Calculated properties

diffusion of the Si self-interstitial along the coincidence interface of tetragonal MoSi2(110) with Ti(0001), surface cell ratio 4:9, misorientation 0.1°, Ti strain ε1 = 2.8%, ε2 = 2.5%; PBEsol (remark: the same calculation in r2SCAN missed its lab check; an idealized interface; metastable, as the host can rebuild around the defect; the defect probably lies lower away from the interface); migration barrier in the easiest direction minus the bulk's, plus the segregation energy -4.12 eV